Compound; Space group; Case; Functional; Distance between selenium and its closest atom in the bulk, charge +1 [Å]; Löwdin charge of Se in the bulk, charge state +1 [e]
GaN; P63mc; Se on N's site at the threading edge (a-type) dislocation, Burgers vector 1/3⟨11-20⟩, line along [0001], glide plane (1-100), core structure: 5/7 ring, one defect per 10.4 Å of line; r2SCAN; 2.32; 0.02